When Si: the Si(001) surface with 1 N, 3 P and 2 H added, and 3 Si removed, structure 0bf44b is calculated with r2SCAN, the energy from the start is 0.17 eV.